We ran DFT-PBEsol on Fe2ZnSi (space group P4/mmm, No. 123) and found that its density of states within about 0.2 eV of the Fermi energy is 0.903 states/eV per atom, its avg. Fermi velocity v_F is 2.815 10⁵ m/s, its spin polarization near the Fermi level is -66.03 %, its maximum local spin moment is 0.711 μ_B, its magnetocrystalline anisotropy energy (MAE, easy axis positive) is 0.029 meV atom⁻¹ and its E_MCA/V (easy axis positive) is 0.424 MJ/m³.

We ran DFT (r2SCAN) on ordered Ba0.25Ca0.75S (space group P4/mmm, No. 123) (on the lattice of BaSr3S4) and found that its calculated energy gap is 2.79 eV.

When LaPdIn2Si (space group I4mm, No. 107) is calculated with PET-OMat-S (machine-learned potential), the E_f is -0.63 eV/atom.

When SmAgAuGa2 (space group P4/nmm, No. 129) is calculated with DFT (r2SCAN), the V/N is 20.8 Å^3/atom.

We ran HSE12s on Ti8Mn3Ag (space group P4/mmm, No. 123) and found that its calculated energy gap is 0.00 eV.

When RbIF (space group I4/mmm, No. 139) is calculated with DFT-PBEsol, the compression modulus is 20 GPa.

When Zr2Ti4GeAs2 (space group Amm2) (+3% biaxial strain in the (001) plane) is calculated with PET-MAD-S 1.6 (machine-learned potential), the V/N is 18.3 Å^3/atom.

We ran MACE-MPA-0 (machine-learned potential) on MnFeCoNi5 (space group Amm2) and found that its E_f is -0.09 eV/atom.

We ran MACE-MPA-0 (machine-learned potential) on Sc3AsS3 (space group Cm) and found that its V/N is 29.0 Å^3/atom.

We ran DFT (LDA) on Ti2FeIr2PdTl2 (space group P-4m2) (on the lattice of Ti2FeIr2PdAl2) and found that its density of states within about 0.2 eV of the Fermi energy is 0.620 states/eV per atom, its spin polarization near the Fermi level is 6.67 % and its maximum local spin moment is 0.455 μ_B.

We ran DFT (LDA) on CdCoO2 (space group P4/nmm) (remark: not the ground state) and found that its V/N is 10.9 Å^3/atom.

We ran DFT-PBEsol on Zr2Co2Ag (space group Immm) and found that its E_f is -0.23 eV/atom.